a free-standing (110) film of 8 cation layers cut from α-PbO2-type (Pbcn) GeO2, indexed on a 4.3 × 5.3 × 4.8 Å cell, bare by r²SCAN+rVV10 (remark: not checked against measurements) => surface stress component parallel to the 4.77 Å lattice vector (positive = tensile) -3.00 N/m, diagonal component of the surface stress tensor perpendicular to the 4.77 Å lattice vector (tension taken as positive) -2.55 N/m, absolute value of the shear surface stress τ$_{xy}$ with x parallel to the 4.77 Å lattice vector 0.00 N/m